Formula  Symmetry  Theory  Mean atomic volume [Å³ per atom]
Ge3AsO4F3  R3  r²SCAN+rVV10  16.0